First-principles data

crystal  space group  system  method  remark  result
GaAl7N8  Cm  Mg on Ga's site, an ordered alloy, with the pure elements as reservoirs  rev-vdW-DF2 with HSE06 band edges  not checked against measurements  E_form (EF at midgap) -0.09 eV; stable charge state q at midgap EF -1 e
HfO4Zr  #2  interstitial tantalum (Ta_i), ordered alloy  r²SCAN with HSE06 band edges  a lower state may be missing; spin-orbit coupling matters here, and is left out; less sure for a partly filled d or f shell; the host's gap may be too narrow  (+3/+2) thermodynamic transition level above the valence band edge 3.20 eV; (+3/+2) thermodynamic transition level below the conduction band edge 2.18 eV; (+2/+1) thermodynamic transition level above the valence band edge 3.92 eV; (+2/+1) thermodynamic transition level below the conduction band edge 1.45 eV
fourth transition state in the aqueous cleavage of the Si-O bond of SiF3-OSiH3 (a cluster model of SiO2) by HF with H3PO4  -  3 further explicit waters, etchant at 1 mol/L, its parts already together, associative path; at this point: Si-O breaks and H transfer  B3LYP-D4/C-PCM  -  Si(central)–O(leaving) bond length 2.744 Å; imaginary frequency magnitude 57 cm-1
tetragonal (P42/nmc) phase of HfO2 doped with Al on 12.5% of cation sites, with 3.12% of the O sites vacant for charge compensation  -  on a (111) polar-phase template at +2% epitaxial strain, in its own energetically favored orientation, one Hf28Al4O62 quasirandom configuration  r²SCAN+rVV10  the tetragonal cell is distorted, and is tetragonal only on average  average AIM (Bader) charge of Al 2.58 e; average AIM (Bader) charge of Hf 2.73 e; average AIM (Bader) charge of O -1.40 e
the reaction CH3N(CH2)CCH2* → CH2CN(CH2)CH2* + H* on Si-terminated NiSi2(111)  -  -  optB88-vdW//rev-vdW-DF2  the same calculation in rev-vdW-DF2 missed its lab check; the barrier may be too low, as DFT didn't follow the whole path  energy barrier for the surface reaction from the adsorbed initial state 0.91 eV
β-N4Si3  -  germanium–vacancy defect pair (Ge_Si–v_N), N site with Si coordination number 3 and average bond distance 1.73 Å, supercell moment 0 μB for charge +3, 1 μB for charge +2  hybrid DFT (HSE06)  one charge is never the lowest (negative U); such energies were too low in their lab check  vertical transition energy for radiative electron capture, initial charge state +3 2.89 eV; vertical photoionisation energy for hole release from charge state +3 2.87 eV
thermal-mode ALD Rh on Rh(111) (precursor: RhCl3, co-reactant: Zn(C2H5)2)  -  doses: 10 Pa for 2 s then 100 Pa for 10 s, with 5 s purges  a mean-field microkinetic model on rev-vdW-DF2 (worse than guessing on published processes)  this model missed its lab check; saturation is unsure, as dense layers rebuild the surface; rests on which adsorbates are assumed to crowd each other; the film may be impure; by-products leave only because the model's crowding weakens their binding; near this end, growth may be false, as a reactant would probably just condense  ALD window lower temperature limit, 50–400 °C scan 200 °C; top of the ALD temperature window over a 50 to 400 °C sweep 225 °C
gaseous SnCl3(acac)⁺  -  doublet, cation of: (acetylacetonato)trichlorotin  ωB97X-D3(BJ)  -  length of the shortest bond between central Sn and ligand Cl 2.258 Å; longest Sn(center)–Cl(ligand) distance 2.270 Å; length of the shortest bond between central Sn and ligand O 2.146 Å; longest Sn(center)–O(ligand) distance 2.331 Å; minimum bond angle θ(Cl–Sn–Cl) 105 °; largest chlorine–tin–chlorine bond angle 127 °
amorphous InGaZnO4  -  O atom (of those within 4 Å) whose 1s level changes most at an O vacancy (charge +2)  r²SCAN with half a core hole  such values missed their lab check; a learned potential made the glass; some sites include a lasting rearrangement of the glass  onset energy E_onset of the O K absorption edge at 0.25 Mb (average of 64 site values, 1 eV broadening, calibrated against the measured ZnO peak) 531.78 eV; lowest site-resolved O K-edge NEXAFS onset (64 sites, threshold of 0.25 Mb, spectra broadened by 1 eV and calibrated to the experimental peak of ZnO) 530.65 eV; O K-edge XANES onset energy (maximum across 64 sites, 0.25 Mb cross-section criterion, 1 eV broadening, energy scale aligned with the measured ZnO peak) 533.13 eV; site-to-site variation in the oxygen K-edge onset (1σ, 64 sites) 0.53 eV; ⟨E_onset⟩ of O K-edge XAS over the 3 sites bound to 2 Ga and 2 Zn (σ = 0.25 Mb, 1 eV smearing, energy scale set by the measured ZnO peak) 531.93 eV; ⟨E_onset⟩ of O K-edge XAS over the 4 sites bound to 2 In and 1 Ga (σ = 0.25 Mb, 1 eV smearing, energy scale set by the measured ZnO peak) 531.36 eV
α-quartz SiO2(0001) with 9.7 geminal silanols per nm²  -  ordered monolayer of the silanetriol C11H24O3Si (O-H* + R-Si(OH)3 → O-Si(OH)2R* + H2O, R = undec-10-enyl), 3.25 molecules per nm², 2 per cell  rev-vdW-DF2  not checked against measurements; the silanes aren't cross-linked; includes a rearrangement of the surface  reaction energy per molecule relative to the uncoated surface and gas-phase molecules (negative = favorable) -1.11 eV; reaction energy per unit area relative to the uncoated surface and gas-phase molecules (negative = favorable) -3.6 eV/nm²
the gas-phase reaction ZnI2 → Zn + I2  -  -  optB88-vdW//PBE0-D3(BJ)  not checked against measurements  molar enthalpy of reaction at 298 K 225.0 kJ mol⁻¹
gaseous BBr3  -  name: boron tribromide  ωB97M-V//ωB97X-D3(BJ)  -  IE_v 10.58 eV; ionization energy (adiabatic) 10.37 eV